We ran HSE06 on r2SCAN geometries on an O atom (bonded to 2 In and 1 Ga; 3.04 Å from the defect) at an O vacancy (charge 0; the missing O was bonded to 3 Ga; nearest metals Ga at 1.4 Å, Ga at 1.8 Å, Ga at 2.2 Å, Ga at 3.4 Å and Ga at 3.4 Å) in amorphous In-Ga oxide (In:Ga = 1:5) (remark: such values missed their lab check; a learned potential made the glass) and found that its C_Q(¹⁷O) is 4.61 MHz.